When a Zn_Al center in In2AlSb3 (space group P1) (site fraction 1/6) is calculated with hybrid DFT (HSE06), the density of states within about 0.4 eV of the Fermi energy is 0.341 states/eV per atom.